{"compound": "Pd1 Rh2", "space_group": "P-3m1", "system": "Pd-site Au, sublattice concentration 1/9", "method": "r2SCAN", "mean density of states in a window of roughly ±0.4 eV centred on EF [states/eV per atom]": 1.525}